First-principles data

(0001)-oriented Mn3Ga4 surface in No. 166, 19.5 Å thick film
functional: DFT-PBEsol
mean density of states in a window of roughly ±0.2 eV centred on EF: 0.573 states/eV per atom
spin polarization near EF: -46.69 %
highest spin magnetic moment among all atomic sites: 2.700 Bohr magnetons

NiCu4Al2 in No. 8
functional: DFT-HSE06
mean density of states in a window of roughly ±0.2 eV centred on EF: 0.246 states/eV per atom

(010)-oriented ZrTi5C6 surface in No. 12, 13.9 Å thick film
functional: r2SCAN+SOC
mean density of states in a window of roughly ±0.2 eV centred on EF: 0.289 states/eV per atom

(010)-oriented TiCo surface in No. 62, 12.2 Å thick film
functional: SOGGA
mean density of states in a window of roughly ±0.2 eV centred on EF: 0.832 states/eV per atom

InAl2C in No. 194
functional: DFT-HSE06
mean density of states in a window of roughly ±0.2 eV centred on EF: 0.116 states/eV per atom

(101)-oriented CaLaCo4Ge4 surface in No. 123, 11.1 Å thick film
functional: DFT-PBEsol
mean density of states in a window of roughly ±0.2 eV centred on EF: 0.657 states/eV per atom

CaCuSn in P4/nmm, (100) surface, 4.4 Å film
functional: DFT-r2SCAN
remark: doubtful
mean density of states in a window of roughly ±0.2 eV centred on EF: 0.540 states/eV per atom

(010)-oriented Ta2MoN3 surface in No. 26, 8.9 Å thick film
functional: r2SCAN+SOC
mean density of states in a window of roughly ±0.2 eV centred on EF: 0.558 states/eV per atom

(001)-oriented RuPd2NiGe2 surface in No. 137, 19.1 Å thick film
functional: DFT (LDA)
mean density of states in a window of roughly ±0.2 eV centred on EF: 0.918 states/eV per atom

(001)-oriented BaCrS2 surface in No. 129, 9.0 Å thick film
functional: TASK
mean density of states in a window of roughly ±0.2 eV centred on EF: 0.100 states/eV per atom
spin polarization near EF: 100 %
highest spin magnetic moment among all atomic sites: 3.836 Bohr magnetons

Ba2AgSi in R3m, (11-20) surface, 4.6 Å film
functional: DFT (LDA)
remark: doubtful
mean density of states in a window of roughly ±0.2 eV centred on EF: 0.538 states/eV per atom

ordered RhIn0.2Al0.8 in No. 123
functional: r2SCAN+D3(BJ)-ATM
mean density of states in a window of roughly ±0.2 eV centred on EF: 0.264 states/eV per atom

(110)-oriented Mg4ScRh5 surface in No. 123, 4.4 Å thick film
functional: DFT (LDA)
mean density of states in a window of roughly ±0.2 eV centred on EF: 1.143 states/eV per atom

HfGe, (001) thin film, ≈10 Å thick, Ge → Pb substitution at the outermost Ge sites
functional: DFT-PBEsol
mean density of states in a window of roughly ±0.2 eV centred on EF: 0.626 states/eV per atom

TaPt2 in No. 139
functional: OFR2
mean density of states in a window of roughly ±0.2 eV centred on EF: 0.403 states/eV per atom
average band velocity magnitude at EF: 5.237 10⁵ m/s

Au3In2Bi2 in C2/m, (001) surface, 5.7 Å film
functional: DFT-PBEsol
mean density of states in a window of roughly ±0.2 eV centred on EF: 0.351 states/eV per atom

(110)-oriented Zr2NbIn surface in No. 123, 5.0 Å thick film
functional: HSE12s+SOC
mean density of states in a window of roughly ±0.2 eV centred on EF: 1.040 states/eV per atom

Pd6Zn2B, (111) thin film, film thickness ~9 Å, plane indexed on the ordered lattice, Rh replacing the outermost Pd atoms
functional: vdW-DF-cx
mean density of states in a window of roughly ±0.2 eV centred on EF: 0.994 states/eV per atom

SrMg5In2 in Immm, (010) surface, 13.0 Å film
functional: r2SCAN+D3(BJ)
mean density of states in a window of roughly ±0.2 eV centred on EF: 0.456 states/eV per atom

(001)-oriented Zr2NiCu surface in No. 11, 11.9 Å thick film
functional: vdW-DF3-opt1
mean density of states in a window of roughly ±0.2 eV centred on EF: 1.052 states/eV per atom

ScAl2Si2 in No. 164
functional: DFT (LDA)
mean density of states in a window of roughly ±0.2 eV centred on EF: 0.379 states/eV per atom

Sr5Sn2, (001) thin film, thickness t ≈ 8 Å
functional: DFT-PBEsol
mean density of states in a window of roughly ±0.2 eV centred on EF: 0.717 states/eV per atom

(110)-oriented Fe2Ge surface in No. 139, 10.8 Å thick film
functional: DFT-HSE06
mean density of states in a window of roughly ±0.2 eV centred on EF: 0.285 states/eV per atom
spin polarization near EF: 1.75 %
highest spin magnetic moment among all atomic sites: 3.159 Bohr magnetons

(110)-oriented FePt4Pd surface in No. 123, 7.7 Å thick film
functional: HISS
mean density of states in a window of roughly ±0.2 eV centred on EF: 0.302 states/eV per atom
spin polarization near EF: -13.35 %
highest spin magnetic moment among all atomic sites: 3.725 Bohr magnetons

ZrPdAg in P63/mmc, (10-10) surface, 12.3 Å film
functional: SCAN+rVV10
mean density of states in a window of roughly ±0.2 eV centred on EF: 0.713 states/eV per atom

CeTiGe in I4/mmm, (100) surface, 4.0 Å film
functional: DFT-PBEsol
mean density of states in a window of roughly ±0.2 eV centred on EF: 3.541 states/eV per atom
spin polarization near EF: 61.14 %
highest spin magnetic moment among all atomic sites: 0.936 Bohr magnetons

L12 zirconium trialuminide
functional: DFT-PBEsol
mean density of states in a window of roughly ±0.2 eV centred on EF: 0.460 states/eV per atom
average band velocity magnitude at EF: 7.105 10⁵ m/s

Sc5Ag4Al in No. 123
functional: r2SCAN+D3(BJ)
mean density of states in a window of roughly ±0.2 eV centred on EF: 0.642 states/eV per atom

(101)-oriented Ir2Co surface in No. 139, 10.3 Å thick film
functional: DFT-r2SCAN
mean density of states in a window of roughly ±0.2 eV centred on EF: 1.197 states/eV per atom
spin polarization near EF: -3.75 %
highest spin magnetic moment among all atomic sites: 2.033 Bohr magnetons

AgAl6 in I4/mmm, (101) surface, 8.6 Å film
functional: DFT-PBEsol
mean density of states in a window of roughly ±0.2 eV centred on EF: 0.420 states/eV per atom

Ti3MoC3 in Cmcm, (001) surface, 4.3 Å film
functional: DFT (LDA)
remark: doubtful
mean density of states in a window of roughly ±0.2 eV centred on EF: 0.217 states/eV per atom

(100)-oriented YRh2Zn4 surface in No. 136, 11.0 Å thick film
functional: optB88-vdW
mean density of states in a window of roughly ±0.2 eV centred on EF: 0.360 states/eV per atom